Computed values

When monoclinic Tl2MgSnTe4 (space group P2/m) is calculated with r2SCAN+rVV10, the net magnetic moment μ is 0.00 μB/atom. When orthorhombic Ag2ZnSb (space group Pnma) is calculated with r2SCAN+rVV10, the net magnetic moment μ is 0.00 μB/atom. We ran DFT-r2SCAN on orthorhombic BaSrInF7 (space group Pnma) and found that its net magnetic moment μ is 0.00 μB/atom. When orthorhombic FeOsO4 (space group P21212) is calculated with DFT-r2SCAN, the net magnetic moment μ is 0.00 μB/atom. When Pb3Se2Cl2 (space group C2/m) is calculated with r2SCAN+rVV10, the net magnetic moment μ is 0.00 μB/atom. We ran DFT-r2SCAN on rhombohedral TiW6Fe (space group R-3m) and found that its net magnetic moment μ is 0.24 μB/atom. We ran r2SCAN+rVV10 on monoclinic NbCo3P2 (space group P21/m) and found that its net magnetic moment μ is 0.00 μB/atom. We ran DFT-HSE06 on rutile-type ZrO2 (space group P42/mnm) and found that its net magnetic moment μ is 0.00 μB/atom. When Mo5Re3O24 (space group P1) is calculated with r2SCAN+U, the net magnetic moment μ is 0.00 μB/atom. We ran r2SCAN+rVV10 on BiIn3Te6 (space group P21/m) and found that its net magnetic moment μ is 0.00 μB/atom. We ran r2SCAN+U on orthorhombic CuSi2O5 (space group Pmma) (remark: the magnetic order is undecided) and found that its net magnetic moment μ is 0.12 μB/atom. We ran DFT-r2SCAN on tetragonal MnFeGa2 (space group I4/mmm) and found that its net magnetic moment μ is 0.00 μB/atom. When trigonal RhSbTeO6 (space group P31c) is calculated with r2SCAN+rVV10, the net magnetic moment μ is 0.00 μB/atom. When In27As24S4 (space group R3) is calculated with r2SCAN+rVV10, the net magnetic moment μ is 0.00 μB/atom. When triclinic SrFeSiO4 (space group P1) is calculated with r2SCAN+U, the net magnetic moment μ is 0.00 μB/atom. When Cr2Te2O9 (space group C2/c) is calculated with r2SCAN+rVV10, the net magnetic moment μ is 0.00 μB/atom.